First-principles data

| Crystal | Space group | Case | Method | Remark | Result |
|---|---|---|---|---|---|
| monoclinic hafnium dioxide | - | Co dopant on a Hf site, charge +2, spin 3/2, about C1 symmetry, nucleus: O with 1 Co at 1.90 Å and 3 Hf at 2.17 to 2.29 Å, 1.9 Å from the atom with the most spin | r2SCAN on HSE06 geometries | a lower, rearranged state exists; the ground state is unsure; in a test radical the isotropic part was over 25% off the all-electron value | isotropic ¹⁷O hyperfine coupling a 2.19 MHz; axial ¹⁷O hyperfine coupling b (A∥ = a + 2b) 2.81 MHz |
| alpha-quartz silicon(IV) oxide | - | P dopant on an O site, charge +1, spin 1, about C1 symmetry, nucleus: O with 2 Si at 1.62 to 1.63 Å, 2.87 Å from the atom with the most spin | DFT-HSE06 | the ground state is unsure | isotropic ¹⁷O hyperfine coupling a -16.9 MHz; axial ¹⁷O hyperfine coupling b (A∥ = a + 2b) -4.02 MHz; quadrupole coupling eQVzz/h of ¹⁷O -4.92 MHz; field-gradient asymmetry η 0.46; net spin on the atom (in its Voronoi cell) 0.059 electrons; net s spin on the atom (in its PAW sphere) 0.004 electrons |
| zircon-type hafnium(IV) silicate | - | Si vacancy defect, charge +1, spin 3/2, about Cs symmetry, nucleus: O with 2 Hf at 2.06 to 2.12 Å and 1 O at 2.19 Å, with the most spin | DFT-HSE06 | this charge is never the stable one; a lower, rearranged state exists; the state is in doubt; the ground state is unsure | isotropic ¹⁷O hyperfine coupling a -18.4 MHz; axial ¹⁷O hyperfine coupling b (A∥ = a + 2b) -43.0 MHz; quadrupole coupling eQVzz/h of ¹⁷O -14.8 MHz; field-gradient asymmetry η 0.29; net spin on the atom (in its Voronoi cell) 0.861 electrons; net s spin on the atom (in its PAW sphere) 0.013 electrons |
| sapphire (aluminium oxide) | - | vacancy-C pair (Vac_Al–C_Al), charge +2, spin 2, about C1 symmetry, nucleus: O with 4 Al at 1.86 to 2.06 Å, 2.41 Å from the atom with the most spin | DD-PBE0 on HSE06 geometries | the ground state is unsure | isotropic ¹⁷O hyperfine coupling a -7.12 MHz; axial ¹⁷O hyperfine coupling b (A∥ = a + 2b) -6.42 MHz; quadrupole coupling eQVzz/h of ¹⁷O -0.94 MHz; net spin on the atom (in its Voronoi cell) 0.146 electrons |
| InGaZnO4 (indium gallium zinc oxide) | P2/m | antisite Zn on the In sublattice, Ga and Zn ordered in rows, charge 0, spin 1/2, on the In site with 6 O at a mean 2.19 Å, about C2h symmetry, nucleus: O with 2 Ga at 1.90 Å and 1 Zn at 2.00 Å, 3.01 Å from the atom with the most spin, mean of 4 alike | PBEsol on HSE06 geometries | - | isotropic ¹⁷O hyperfine coupling a -1.19 MHz; axial ¹⁷O hyperfine coupling b (A∥ = a + 2b) -3.79 MHz; quadrupole coupling eQVzz/h of ¹⁷O 4.89 MHz; net spin on the atom (in its Voronoi cell) 0.023 electrons |
| anatase titanium(IV) oxide | I41/amd | Fe dopant on a Ti site, charge +2, spin 2, about Cs symmetry, nucleus: O with 1 Fe at 1.86 Å and 2 Ti at 1.99 to 2.01 Å, 1.86 Å from the atom with the most spin | PBEsol on HSE06 geometries | a lower, rearranged state exists | isotropic ¹⁷O hyperfine coupling a -1.44 MHz; axial ¹⁷O hyperfine coupling b (A∥ = a + 2b) -5.12 MHz; quadrupole coupling eQVzz/h of ¹⁷O -3.26 MHz; net spin on the atom (in its Voronoi cell) 0.096 electrons |